DFT results

1. α-SiO2(10-10) quartz with 7.6 vicinal Si–OH per nm², reaction O-H* + InMe3 → O-InMe2* + CH4 (first ligand exchange), 1.31 nm² supercell: transition-state theory on HSE06-D3(BJ)//r²SCAN+rVV10 (remark: r2SCAN+rVV10 missed its lab check on barriers) log10[k(300 °C)/s⁻¹], starting from the adsorbed state 8.9, log10[k(400 °C)/s⁻¹], starting from the adsorbed state 9.4